## beta-Ga2O3 (C2/m), Mg on Ga's site next to Mg on Ga's site, charge +1, spin 3/2, on the Ga site with 6 O at a mean 2.00 Å and the Ga site with 6 O at a mean 2.00 Å, about C1 symmetry, nucleus: O with 2 Ga at 1.90 Å and 1 Mg at 2.11 Å, 4.93 Å from the atom with the most spin
r2SCAN on HSE06 geometries results
remark: in a test radical the isotropic part was over 25% off the all-electron value
isotropic ¹⁷O hyperfine constant A_iso: -28.8 MHz
anisotropic part b of the ¹⁷O hyperfine interaction (A∥ = a_iso + 2b): -28.8 MHz

## wurtzite AlN (P6_3mc), complex formed by a Ga dopant on an Al site and a native N interstitial, charge +3, atom: Ga with 3 N at 1.86 to 1.87 Å, part of the defect
r2SCAN results
QTAIM atomic charge of Ga in the ground state: 1.54 e

## restructured α-cristobalite-phase SiO2(101) with NH2 present, after adsorbing 1.2 HF per square nanometre, removal of one surface atom as H2O(g), 1.63 nm² supercell
HSE06//r2SCAN+rVV10 results
remark: not checked against measurements; an upper bound; the surface is metastable, as it has a lower form
removal energy at the easiest site found, with any ligands taken from the surface: 4.13 eV

## 2H-MoS2 (P63/mmc) with I on 6.25% of the S sites (2.3×10²¹ cm⁻³), bulk layered crystal, periodic array of neutral dopants, at the undoped r2SCAN+rVV10 lattice, no spin-orbit coupling
TASK on r2SCAN+rVV10 geometries results
remark: not checked against measurements; its carriers are neither clearly free nor bound
change in energy on doping of the lowest level arising from the conduction band edge splitting: -0.530 eV
spectral weight of the lowest CBM-derived level: 24 %
change in energy on doping of the second-lowest level arising from the conduction band edge splitting: -0.132 eV
spectral weight (split conduction band edge, 2nd-lowest level): 54 %